{"compound": "In₂CF₂", "space_group": "P3̄m1, No. 164", "method": "r²SCAN", "remark": "without LO-TO splitting", "highest Γ-point phonon frequency [cm^-1]": 467}
{"compound": "M-niobium(V) oxide", "system": "+1% [110] uniaxial strain", "measured": "unstrained Nb2O5 (H, P2/m): highest zone-centre phonon 995 cm⁻¹ (298 K)", "method": "GGA-PBEsol", "remark": "without LO-TO splitting", "highest Γ-point phonon frequency [cm^-1]": 991}
{"compound": "ZrFeSi", "space_group": "P4/nmm", "method": "HSE", "remark": "without LO-TO splitting", "highest Γ-point phonon frequency [cm^-1]": 420}
{"compound": "MgYPd", "space_group": "P6₃/mmc, No. 194", "method": "PET-OMat-S (machine-learned potential)", "remark": "without LO-TO splitting", "highest Γ-point phonon frequency [cm^-1]": 291}
{"compound": "CdZnSe₂", "space_group": "P3m1, No. 156", "method": "Stillinger-Weber (force field)", "remark": "without LO-TO splitting", "highest Γ-point phonon frequency [cm^-1]": 318}
{"compound": "LiMnZrS4", "space_group": "Imma", "method": "PET-OMat-S (machine-learned potential)", "remark": "doubtful: it relaxed to a cell whose proportions differ from the given one's by over 8%; without LO-TO splitting", "highest Γ-point phonon frequency [cm^-1]": 380}
{"compound": "Cr₂AgN", "space_group": "Pmmn, No. 59", "method": "GGA-PBEsol", "remark": "not the ground state; without LO-TO splitting", "highest Γ-point phonon frequency [cm^-1]": 606}
{"compound": "Cd₂Pb₄I₁₁Br", "space_group": "Pm, No. 6", "method": "r2SCAN+rVV10", "remark": "without LO-TO splitting", "highest Γ-point phonon frequency [cm^-1]": 138}
{"compound": "ZrRhAgSn", "space_group": "F4̄3m, No. 216", "method": "GGA-PBEsol", "remark": "without LO-TO splitting", "highest Γ-point phonon frequency [cm^-1]": 169}
{"compound": "HfNb₂CrC₄", "space_group": "C2/m, No. 12", "method": "GGA-PBEsol", "remark": "without LO-TO splitting", "highest Γ-point phonon frequency [cm^-1]": 724}
{"compound": "PbMg₂As₂O₈", "space_group": "R3̄, No. 148", "method": "SevenNet-0 (machine-learned potential)", "remark": "without LO-TO splitting", "highest Γ-point phonon frequency [cm^-1]": 849}
{"compound": "Mg₃Pb₄S₃Se₄", "space_group": "R3m, No. 160", "method": "PET-OMAD-S (machine-learned potential)", "remark": "without LO-TO splitting", "highest Γ-point phonon frequency [cm^-1]": 301}